Simulation summary

We ran PBE on barium titanate in No. 38 (at 4 GPa) and found that its ΔH relative to Pm-3m is -6.24 meV/atom.